Calculated properties

rutile TiO2, (111) film at +0.5% biaxial strain, space group C2, the ideal rutile cell's axes a ≤ b, single domain at 0 K and fixed strain | DFT (PBEsol) (remark: the same calculation in r2SCAN+rVV10 missed its lab check; its symmetry isn't settled; undoped rutile TiO2 comes out much too soft) | relative permittivity normal to the film between −1 and +1 MV/cm 349 | P(1 MV/cm) − P(0) along the film normal 30.85 μC cm⁻² | out-of-plane energy storage density at 1 MV/cm 10.79 J/cm³
the gas-phase reaction AlH2(OEt) → AlH(OEt) + H | CCSD(T)//PBE0-D3(BJ) (remark: not checked against measurements) | bond dissociation enthalpy, ΔH_298 355.6 kJ mol⁻¹
wurtzite gallium nitride (space group #186), Ge-for-Ga substitution adjacent to a vacant Ga site, charge 0, spin 1, about C1 symmetry, nucleus: Ga with 4 N at 1.92 to 1.97 Å, 4.76 Å from the atom with the most spin | hybrid DFT (HSE06) | ⁶⁹Ga quadrupole coupling constant -13.3 MHz | asymmetry parameter η 0.48 | integrated spin magnetization in the atom's Voronoi volume -0.005 electrons | s-projected spin magnetization within the atom's PAW sphere -0.006 electrons | p contribution to the site's PAW-sphere spin magnetisation -0.011 electrons | Nd↑ − Nd↓ in the atom's PAW sphere 0.009 electrons
chlorine-covered silicon (001)-2×1 surface with a single subsurface phosphorus atom immediately under the reacting site, reaction SiH4(g) + Cl* → H* + SiH3Cl(g) (exchange with a surface group; the two bonds swap partners) at a surface Si atom, 2.36 nm² simulation cell | r2SCAN+rVV10 | ZPE(TS) − ZPE(adsorbed state) 0.00 eV | ZPE contribution to the saddle-point energy relative to the separated reactants 0.04 eV | ΔZPE_ads before reaction 0.03 eV | ZPE correction to the reaction energy, separated reactants → separated products 0.04 eV
diamond cubic silicon (space group #227), substitutional Pt adjacent to H at an interstitial site, spin magnetic moments of 1 and 0 μB in charge states 0 and -1, respectively | hybrid DFT (HSE06) (remark: the spin is unsure; such energies were too low in their lab check) | vertical emission energy for radiative capture of an electron by the defect in charge state 0 0.31 eV | E_opt (vertical), electron photoionization to the conduction band from charge -1 0.60 eV | vertical optical emission energy, defect to valence band, charge -1 before capture 0.54 eV | optical ionization energy (vertical) for hole detrapping from charge 0 0.83 eV
gas-phase electron-impact dissociative ionization e + IrO2(OH)2 → IrO2(OH)⁺ + OH + 2e | r2SCAN-D4//ωB97X-D3(BJ) (remark: not checked against measurements) | thermodynamic threshold (T = 0 K) 11.94 eV
step in which adsorbed CH2C and adsorbed O react to give adsorbed CHC and adsorbed OH on Mo(111) | RPBE//rev-vdW-DF2 (remark: not checked against measurements) | ΔE_rxn (species adsorbed separately) -0.10 eV
clean tungsten (110) surface, reaction [C2H3O2]* + AlMe2(OiPr) → Me* + [C2H3O2]AlMe(OiPr)* (AlMe2(OiPr) = isopropoxodimethylaluminium) at a full inhibitor layer of acetic acid (bound by AcOH → C2H3O2* + ½ H2; 7.4 per nm²), surface cell area 1.48 nm², p = 10 Pa | transition-state theory on r2SCAN+rVV10 (remark: not checked against measurements; a higher saddle may lie on the way; from a constrained structure, not a true saddle; the product can fall back, so it assumes a further step that takes 1 s; with estimated vibrations) | log10 of the net rate per site in s⁻¹ at 150 °C, ignoring competing reactions -20.8 | log10 of the net rate per site in s⁻¹ at 250 °C, ignoring competing reactions -17.9 | log10 of the net rate per site in s⁻¹ at 350 °C, ignoring competing reactions -17.5
orthorhombic HfAl (space group #63), Al on the Hf site | RPBE + dilute-defect thermodynamics (remark: not checked against measurements) | effective energy of formation of the defect at low temperature, stoichiometric crystal 1.18 eV
the reaction CH3C(C)C(C)CH3* → CH3C(C)C(C)CH2* + H* on Ru(0001) | optB88-vdW//rev-vdW-DF2 (remark: not checked against measurements) | ΔE_rxn (species adsorbed separately) 0.01 eV
a single Ru adatom on Ti(0001) under 3% of biaxial tension | r2SCAN+rVV10 (remark: not checked against measurements) | activation energy for adatom hopping along the easiest direction 0.194 eV
h-boron nitride, Na at an interstitial site | hybrid DFT (HSE06) | distance between Na and its nearest neighbor N in the +1 charge state 2.40 angstrom | distance between Na and its nearest neighbor N in the 0 charge state 2.29 angstrom
gaseous [CuBr]2, name: copper monobromide dimer | ωB97M-V//ωB97X-D3(BJ) | Cu-centred 4s character of the orbital holding the additional electron in the structurally rearranged anion 76 % | Br-centred 4p character of the orbital holding the additional electron in the structurally rearranged anion 11 % | Cu-centred 3d character of the orbital holding the additional electron in the structurally rearranged anion 4 % | attached-electron orbital fraction outside the space of occupied free-atom shells at the rearranged anion geometry 6 % | spatial extent (rms radius) of the excess-electron orbital in the anion at its rearranged geometry 2.2 angstrom
O-deficient, Ba-doped monoclinic HfO2 (P21/c), 3.12% of cation sites holding Ba and 1.56% of O sites empty for charge neutrality, polar-phase (001) in-plane lattice, ε∥ = -2%, this phase in its lowest-energy epitaxial orientation, single quasirandom Hf31BaO63 supercell | r2SCAN+rVV10 (remark: not checked against measurements) | ⟨ε^S⟩, static relative permittivity 16.8 | zero-frequency out-of-plane permittivity, strain-clamped, with the long axis along the film normal and an in-plane twofold axis 14.9 | average high-frequency dielectric constant ε∞ 4.61 | lowest principal static κ at fixed strain 14.3 | intermediate principal component of the static permittivity tensor (clamped) 17.8 | highest principal static relative permittivity at constant strain 18.3
2H-MoS2 (P63/mmc) with Nb on 12.5% of the Mo sites (2.3×10²¹ cm⁻³), bulk layered crystal, periodic array of neutral dopants, at the undoped r2SCAN+rVV10 lattice, no spin-orbit coupling | TASK on r2SCAN+rVV10 geometries (remark: not checked against measurements) | doping-induced shift of the lowest sublevel of the split valence band edge -0.847 eV | lowest-sublevel spectral weight of the split valence band edge Ev 7 % | valence band edge shift due to doping (second split component from the bottom) 0.250 eV | second-lowest-sublevel spectral weight of the split valence band edge Ev 91 %
amorphous InGaZnO4, O atom (bonded to 2 In, 1 Ga and 1 Zn; 3.31 Å from the defect) at an O vacancy (charge +2; the missing O was bonded to 1 In, 1 Ga and 1 Zn; nearest metals Zn at 2.0 Å, Ga at 2.3 Å, In at 2.5 Å, Ga at 3.1 Å and Ga at 3.3 Å) | DFT (r2SCAN) (remark: not checked against measurements; a learned potential made the glass; without the cell's charged background, about 0.2 eV higher per unit of positive charge; with the core hole its sign may differ) | O 1s binding energy shift in the initial-state approximation, relative to the O mean in the pristine film 0.41 eV | O 1s binding energy shift without final-state effects, relative to the same atom in the absence of the defect 0.04 eV